DFT results

According to ωB97X-D3(BJ), gaseous TiCpCl3 (name: trichloro(cyclopentadienyl)titanium) has a largest Cl–Ti–cyclopentadienyl angle of 115 deg.
At the transition-state theory on r²SCAN+rVV10 level, (cyclopentadienyl)trimethoxohafnium adsorbed on a full inhibitor layer of acetylacetone (enol) (bound by Hacac → C5H7O2* + ½ H2; 2.7 per nm²), less one molecule per cell, on clean tungsten (110) surface (1.48 nm² cell, gas at 10 Pa) (remark: not checked against measurements; with estimated vibrations) shows a common logarithm of the fraction of sites occupied by the intact molecule at equilibrium at 250 °C, disregarding reactions of 0.0.